Crystal, System, Theory, Remark, Result
dissociation step *Al(CH3)F → *AlF + *CH3 on the (110) facet of RuAl terminated by both Al and Ru, -, harmonic transition-state theory on r2SCAN+rVV10//rev-vdW-DF2, "the same calculation in rev-vdW-DF2 missed its lab check on barriers; no saddle, as the path falls straight to the products; the slab's lower magnetic state isn't used", "log10 kf(200 °C) in s⁻¹ 12.2; log10 kf(300 °C) in s⁻¹ 12.2; log10 kf(400 °C) in s⁻¹ 12.2; log10 kb (s⁻¹ per site, unit coverages) at 300 °C 10.2"
reactant complex of the gas-phase addition MoO2(acac)2 + BCl3 → MoO(BCl2O)(acac)2Cl, singlet; acac: acetylacetonate, PW6B95-D3(BJ)//ωB97X-D3(BJ) (ωB97X-V for some structures), not checked against measurements, relative enthalpy at 298 K (vs. separated reactants) -83.0 kJ mol⁻¹